Computed values

| crystal | symmetry | system | theory | remark | result |
|---|---|---|---|---|---|
| MgNi4O8 | R-3m, No. 166 | at 600 K | r2SCAN+U | - | median v_g of heat-carrying phonons along the κ_max direction 3.9 km/s; median relaxation time τ of the heat carriers in the direction of maximum thermal conductivity 5.2 ps |
| LaTeCl | P4/nmm, No. 129 | - | r2SCAN and r2SCAN+rVV10 | - | high-frequency relative permittivity 7.50; ionic permittivity 9.03; optical index n 2.74; optical birefringence 0.236; normal-incidence reflectance below the band gap 0.216; electronic contribution to the polarizability 13.9 Å³ per formula unit |
| ZrTi2Ga4 | I4/mmm, No. 139 | - | r²SCAN | - | Δ_SC 0.087 meV; London magnetic penetration depth 60 nm; coherence length ξ 680 nm; Sommerfeld constant γ including the electron-phonon factor (1 + λ) 14 mJ/(K² mol of formula units); DOS at E_F summed over both spin channels 0.60 per eV per atom; plasma frequency 3.9 eV |
| K2PtAs2 | Cmcm, No. 63 | - | r2SCAN + SOC | The undoped crystal's own electrons and holes change the coefficient by 10 μV/K or more up to 10¹⁸ per cm³ at 300 K, up to 10²⁰ at 600 K and up to 10²⁰ at 900 K, and the second set's often at heavier doping and lower temperature too. Those values hang on the gap, and on giving electrons and holes the same relaxation time. r2SCAN usually makes a gap too narrow. HSE06 gives these bands a gap of 0.86 eV | relaxation-time-normalized electrical conductivity of the undoped crystal parallel to the a axis at room temperature 0.026 ×10¹⁸ per Ω m s; relaxation-time-normalized electrical conductivity of the undoped crystal parallel to the a axis at 600 K 1.6 ×10¹⁸ per Ω m s; relaxation-time-normalized electrical conductivity of the undoped crystal parallel to the a axis at 900 K 6.7 ×10¹⁸ per Ω m s; intrinsic b-axis conductivity per unit relaxation time (σ_b/τ) at room temperature 0.0016 ×10¹⁸ per Ω m s; intrinsic b-axis conductivity per unit relaxation time (σ_b/τ) at T = 600 K 0.059 ×10¹⁸ per Ω m s; intrinsic b-axis conductivity per unit relaxation time (σ_b/τ) at T = 900 K 0.21 ×10¹⁸ per Ω m s |
| Pt2SeS | P-4m2, No. 115 | - | r2SCAN + SOC | The undoped crystal's own electrons and holes change the coefficient by 10 μV/K or more up to 10¹⁹ per cm³ at 600 K and up to 10²⁰ at 900 K, and the second set's often at heavier doping and lower temperature too. Those values hang on the gap, and on giving electrons and holes the same relaxation time. r2SCAN usually makes a gap too narrow. HSE06 gives these bands a gap of 1.38 eV | relaxation-time-normalized electrical conductivity of the undoped crystal parallel to the a axis at room temperature 0.00033 ×10¹⁸ per Ω m s; relaxation-time-normalized electrical conductivity of the undoped crystal parallel to the a axis at 600 K 0.081 ×10¹⁸ per Ω m s; relaxation-time-normalized electrical conductivity of the undoped crystal parallel to the a axis at 900 K 0.72 ×10¹⁸ per Ω m s; relaxation-time-normalized electrical conductivity of the undoped crystal parallel to the c axis at room temperature 0.00020 ×10¹⁸ per Ω m s; relaxation-time-normalized electrical conductivity of the undoped crystal parallel to the c axis at 600 K 0.070 ×10¹⁸ per Ω m s; relaxation-time-normalized electrical conductivity of the undoped crystal parallel to the c axis at 900 K 0.71 ×10¹⁸ per Ω m s |
| BaFe2O4 | Cmc21, No. 36 | at 300 K | r2SCAN+U | - | phonon thermal conductivity in the a direction inside one 100 nm grain 1.6 W/(m·K); intragranular κ_lat along the b axis (grain size 100 nm) 1.5 W/(m·K); intragranular κ_lat along the c axis (grain size 100 nm) 1.8 W/(m·K) |
| TmH2 | Fm-3m | - | r²SCAN | - | energy below which phonons contribute half of the electrical resistivity at 77 K 15 meV |
| Ag2AsPSe4 | P1, No. 1 | negative charge carriers (e⁻) | HSE06 + SOC | - | S (300 K, doping 1e+18 cm⁻³) -466 μV/K; S (300 K, doping 1e+19 cm⁻³) -282 μV/K; S (300 K, doping 1e+20 cm⁻³) -155 μV/K; S (300 K, doping 1e+21 cm⁻³) -63 μV/K |
| Ho(OH)2Cl | P21/m, No. 11 | - | r2SCAN+rVV10 | - | average frequency weighted by the Ho partial VDOS 131 cm-1; average frequency weighted by the O partial VDOS 440 cm-1; average frequency weighted by the H partial VDOS 1642 cm-1; average frequency weighted by the Cl partial VDOS 169 cm-1 |
| Nb4SiTe4 | Pbam | - | r2SCAN+rVV10 | - | one-dimensional r.m.s. amplitude of vibration of niobium atoms at 0 K 0.034 Å; one-dimensional r.m.s. amplitude of vibration of silicon atoms at 0 K 0.042 Å; one-dimensional r.m.s. amplitude of vibration of tellurium atoms at 0 K 0.038 Å |
| ZnGaAlTeSe3 | P1, No. 1 | - | r2SCAN+rVV10 and r2SCAN | signs depend on the cell's orientation | piezoelectric strain constant d11 -0.7 pC/N; piezoelectric strain constant d12 -0.1 pC/N; piezoelectric strain constant d13 0.3 pC/N; piezoelectric strain constant d14 1.8 pC/N; piezoelectric strain constant d15 1.0 pC/N; piezoelectric strain constant d16 -0.3 pC/N |
| fergusonite-type NdTaO4 | - | - | r²SCAN | - | highest infrared-active longitudinal optical mode frequency 831 cm-1 |